Computed values

[transition-state theory on optB88-vdW//r2SCAN+rVV10 (no better than guessing on published processes)] W(110) (bare) against a-Si₃N₄ terminated by NH₂ at 4.3 per nm² and NH at 4.3 per nm², initial uptake of dicarbonyl(methylcyclopentadienyl)(nitrosyl)molybdenum after the inhibitor aniline (100 Pa; a full layer wherever it stays), precursor at 10 Pa (remark: r2SCAN+rVV10 missed its lab check on sticking probabilities; first steps on ideal surfaces, not a film's selectivity; one patch of a glass that a learned potential made; the slab has a lower form; this approach missed its lab check on selectivity; uptake on W(110) may be too high): decadic logarithm of the uptake rate ratio r(W(110))/r(Si₃N₄) at 150 °C = 9.8, decadic logarithm of the uptake rate ratio r(W(110))/r(Si₃N₄) at 250 °C = 9.0, decadic logarithm of the uptake rate ratio r(W(110))/r(Si₃N₄) at 350 °C = 8.4